## M-type gadolinium tantalate, Ta-site Bi, 1-in-4 replacement
PBEsol results
net spin moment of the cell: 28 μB
largest spin moment on one atom: 6.871 μB

## MgAg6Al (P4/mmm), Al-site Cd, 1-in-4 replacement
optPBE-vdW results
remark: doubtful: it includes the strain energy of another functional's geometry
substitution energy: 0.03 eV

## Ru2B3 (P63/mmc), Os substituting for Ru, 1 in 16
r2SCAN results
substitution energy: 0.17 eV

## LaTaN2O (Fmm2), N-site Si (6-fold site), 1-in-16 replacement
HSE06 results
remark: doubtful: it includes the strain energy of another functional's geometry
substitution energy: 6.47 eV